{"formula": "Co2AgPd", "sg": "P2/m", "xc": "WC", "remark": "doubtful: it includes the strain energy of another functional's geometry", "energy of mixing from CoAg and CoPd in the R-3m structure [meV/atom]": 16.05}